Simulation summary

- Si hopping along Si⁰-Si²⁺-CH2(for O) at a Si(110)/SiO2 interface, model D (entry 40: Si-Si 2.34 Å, Si-O-Si 140°): PET-MAD (a learned potential) energy change in the hop 0.0361 eV, migration barrier 0.961 eV
- Σ = 13 (510) copper grain boundary with S in place of the tightly packed Cu atom: PET-MAD (a learned potential) segregation energy per defect -0.703 eV, excess volume 0.652 Å
- (10-13) grain boundary in ruthenium with sulfur occupying interstitial position 1: PET-MAD (a learned potential) segregation energy per defect -0.274 eV, boundary energy 0.426 J/m², excess volume 0.461 Å
- Si⁰–Si³⁺–O migration step for Ge in structure D of the (110) Si–SiO2 interface (entry 6 with Si–Si = 2.37 Å and Si–O–Si = 125°): PET-MAD (a learned potential) energy change in the hop 0.515 eV, migration barrier 0.984 eV
- Σ9(114) grain boundary in Mo (structure 2) with S at interstitial site 2: r2SCAN excess volume 0.710 Å, specific resistance 1.290 fΩ m²
- (20-21) grain boundary in ruthenium with carbon occupying interstitial position 1: LDA (CP2K, unrelaxed, minimal basis) specific resistance 0.3877 fΩ m²
- Sb migration along the Si⁰-Si³⁺-O path at the Si(001)/SiO2 interface under +0.4% strain (model B, entry 5, Si-Si bond length 2.34 Å, Si-O-Si bond angle 137°): HSE06 (VASP, on a learned potential's structure) energy change in the hop 1.25 eV, migration barrier 1.79 eV
- a Σ5(310) grain boundary in W with Si in hole 2 and C in hole 3, in a 3-fold cell: PET-MAD (a learned potential) segregation energy per defect -1.22 eV, excess volume 0.589 Å
- Se for Si in plane 1 (site 3, with 2 Ti, 1 Ge and 2 Si as neighbours) at a contact of amorphous Ti0.50(Si,Ge)0.50 on Si0.5Ge0.5, sample 3: PET-MAD (a learned potential, unrelaxed) segregation energy from the bulk -2.07 eV
- ruthenium (20-21) grain boundary containing interstitial chlorine (site 1) and interstitial carbon (site 3): PET-MAD (a learned potential) segregation energy per defect -0.555 eV, excess volume 0.925 Å
- oxygen on Pt(111), after 10 L of O2 at 450 K: PET-MAD (a learned potential) adsorption energy of the last O atoms -0.794 eV, mean O adsorption energy -1.65 eV
- P hopping along Si⁰-Si¹⁺-O at a Si(001)/SiO2 interface, model A (entry 27: Si-Si 2.35 Å, Si-O-Si 141°) with charge +1: PET-MAD (a learned potential) formation energy relative to the atom in crystalline Si and a host with the same charge 3.15 eV, migration barrier 0.709 eV
- atomic oxygen on the Ru(0001) surface following a 3 L O2 exposure at 200 K: kinetic Monte Carlo on PET-MAD (a learned potential) oxygen coverage 0.63 ML
- Al-doped a-Ti0.33(Si,Ge)0.67/Si0.5Ge0.5 contact (sample 4, dopant on Ge site 4 in plane 2, next to 1 Ti, 3 Ge and 1 Si): r²SCAN (our DFT code, on VASP's structure) segregation energy from the bulk -0.876 eV, shift of the electron barrier 0.296 eV
- B migration in the +1 charge state along the O–Si⁴⁺–O path at a thick, rough Si(001)/SiO2 interface (model C, around site 34, Si–O–Si angles 150° and 149°): PET-MAD (a learned potential) energy change in the hop -1.59 eV, migration barrier 1.65 eV
- a Σ5 twist (100) grain boundary in Mo with O for its roomy atom: PET-MAD (a learned potential) segregation energy per defect -0.186 eV, boundary energy 2.04 J/m², excess volume 0.346 Å
- selenium diffusing along the Si²⁺–O–Si⁴⁺ bridge (across site 21, ∠Si–O–Si = 150°) in Si(001)/SiO2 interface model B: PET-MAD (a learned potential) energy change in the hop 0.438 eV, migration barrier 0.888 eV
- S_Ge defect coordinated to 1 Ti and 3 Ge at site 2 in plane 1 of Ge/a-Ti0.50Ge0.50 junction sample 3: r²SCAN (VASP, relaxed) segregation energy from the bulk -1.64 eV, shift of the electron barrier -0.393 eV, volume added by the dopant -1.67 Å³
- Σ17(334) GB of Mo with its spacious and compact Mo sites both vacant: PET-MAD (a learned potential) segregation energy per defect -1.42 eV, excess volume 0.446 Å
- Σ17(410) grain boundary in Cu with C in hole 1 and C in hole 2 and C in hole 3 and C for its roomy atom: LDA (Quantum ESPRESSO, on a learned potential's structure) segregation energy per defect -1.21 eV, boundary energy -1.93 J/m²
- O diffusion via the O-Si⁴⁺-O path in +3.0% strained a-SiO2 (model G, around site 60, ∠Si-O-Si = 130° and 148°): HSE06 (VASP, on relaxed structures) energy change in the hop -1.43 eV, migration barrier 1.74 eV
- S for Si in plane 2 (site 1, with 4 Si as neighbours) at a contact of amorphous Ti0.50Si0.50 on Si, sample 14: r²SCAN (our DFT code, on VASP's structure) segregation energy from the bulk -1.79 eV, shift of the electron barrier 0.00898 eV
- oxygen chemisorbed on a one-atom-thick lithium overlayer on the (111) face of silver at +2.5 percent strain: PET-MAD (a learned potential) O adsorption energy at 1/4 ML -4.85 eV, O adsorption energy from 1/4 to 1/2 ML -5.39 eV, O adsorption energy from 1/2 to 1 ML -1.46 eV, upright O vibration at 1/4 ML 239 cm⁻¹
- a-Ti0.33(Si,Ge)0.67/Si0.5Ge0.5 interface with B replacing Ge at site 1 of the amorphous film (1 Ti and 4 Ge neighbours, sample 2): a tunnelling model on HSE06 + spin-orbit coupling log10 of the contact resistivity in Ω cm² -9.13
- O2 on O-precovered 1 ML Re/Os(0001) (3/4 ML O, -4.2% strain): the mean of r²SCAN and BEEF-vdW O2 dissociation barrier 0.47 eV, O2 dissociative adsorption energy -5.08 eV, work function before O2 arrives 6.53 eV
- a Σ17(410) grain boundary in Cu with its tight atom taken out: PET-MAD (a learned potential) segregation energy per defect -0.853 eV, boundary energy 1.16 J/m², excess volume 0.372 Å
- a-Ti0.50Si0.50/Si interface model 1 with Ga_Si in plane 3 (site 2, 4 Si in the first shell): r²SCAN (our DFT code, unrelaxed) segregation energy from the bulk -0.541 eV, shift of the electron barrier 0.412 eV
- chemisorbed oxygen on Re/Al(111) capped with one monolayer of Al: BEEF-vdW (VASP) O adsorption energy at 1/4 ML -4.17 eV, upright O vibration at 1/4 ML 446 cm⁻¹
- atomic oxygen on the Rh(111) surface following a 1000 L O2 exposure at 250 K: kinetic Monte Carlo on r²SCAN (VASP) oxygen coverage 0.49 ML
- Al hop along an interfacial Si(III)-O-Si(III) unit in Si(110)/SiO2 (structure E, site 21, θ(Si-O-Si) = 139°): HSE06 (VASP, on a learned potential's structure, mesh: 2) formation energy relative to the atom in crystalline Si 3.24 eV, energy change in the hop 1.55 eV
- oxygen chemisorbed on a one-atom-thick aluminum overlayer on the (111) face of silver at +3 percent strain: PET-MAD (a learned potential) O adsorption energy at 1/4 ML -5.27 eV, O adsorption energy from 1/4 to 1/2 ML -5.65 eV, O adsorption energy from 1/2 to 1 ML -6.90 eV, upright O vibration at 1/4 ML 303 cm⁻¹
- insertion of CF2 into the H3Si–NH2 bond: HSE06 (Psi4) binding energy of the complex -14.07 kJ/mol, insertion barrier 5.96 kJ/mol, reaction energy -179.19 kJ/mol